{"compound": "sample 13 of the junction between Si0.5Ge0.5 and amorphous Ti0.50(Si,Ge)0.50 with B in place of Ge (atomic layer 1, site 3, first coordination shell: 3 Ti, 1 Ge, 1 Si)", "method": "PET-MAD (a learned potential, unrelaxed)", "segregation energy E_seg from the bulk [eV]": 0.581}
{"compound": "Sb impurity on the Si site surrounded by 4 Ti and 2 Si (site 6) in the amorphous layer of an a-Ti0.50(Si,Ge)0.50/Si0.5Ge0.5 contact (wide sample 10)", "method": "r2SCAN (VASP, relaxed, spin orbit: False)", "segregation energy E_seg from the bulk [eV]": -0.994, "n-SBH change [eV]": 0.000911, "volume change on adding the dopant [Å^3]": 6.37}
{"compound": "In-doped a-Ti0.50Si0.50/Si contact (sample 7, dopant on Si site 1 in plane 3, with 4 Si neighbors)", "method": "PET-MAD (a learned potential, unrelaxed)", "segregation energy E_seg from the bulk [eV]": -0.26}
{"compound": "Ga-doped a-Ti0.33(Si,Ge)0.67/Si0.5Ge0.5 contact (sample 2, dopant on Ge site 5 of the film, next to 5 Ti, 1 Ge and 1 Si)", "method": "r2SCAN (our DFT code, unrelaxed)", "segregation energy E_seg from the bulk [eV]": -0.415, "n-SBH change [eV]": 0.0706}
{"compound": "arsenic interstitial at site 3 (2 Ti and 6 Si neighbours) in an amorphous Ti0.50Si0.50 contact layer on silicon (sample 6)", "method": "r2SCAN (VASP, relaxed)", "segregation energy E_seg from the bulk [eV]": 0.44, "n-SBH change [eV]": 0.0156, "volume change on adding the dopant [Å^3]": 16.7}
{"compound": "substitutional Sb on Si site 1 (2 Ti and 5 Si neighbors) in layer 1 of the a-Ti0.50Si0.50/Si interface (sample 17)", "method": "PET-MAD (a learned potential, unrelaxed)", "segregation energy E_seg from the bulk [eV]": -0.106}
{"compound": "boron dopant replacing silicon at site 1 of atomic plane 3 (coordinated by 4 Si) at the interface between silicon and amorphous Ti0.50Si0.50, wide sample 1", "method": "HSE06 (our DFT code, unrelaxed)", "segregation energy E_seg from the bulk [eV]": -1.16, "n-SBH change [eV]": 0.212}
{"compound": "P for Si in plane 5 (site 1, with 2 Ge and 2 Si as neighbours) at a contact of amorphous Ti0.50(Si,Ge)0.50 on Si0.5Ge0.5, sample 2", "method": "r2SCAN (our DFT code, unrelaxed)", "segregation energy E_seg from the bulk [eV]": -0.155, "n-SBH change [eV]": -0.602}
{"compound": "S for Si in the film (site 1, with 2 Ti and 3 Si as neighbours) at a contact of amorphous Ti0.50Si0.50 on Si, wide sample 3", "method": "r2SCAN (VASP, unrelaxed)", "segregation energy E_seg from the bulk [eV]": -1.67, "n-SBH change [eV]": -0.0695}
{"compound": "aluminum dopant replacing silicon at site 1 of atomic plane 2 (coordinated by 4 Si) at the interface between silicon and amorphous Ti0.50Si0.50, wide sample 3", "method": "PET-MAD (a learned potential, unrelaxed)", "segregation energy E_seg from the bulk [eV]": -0.662}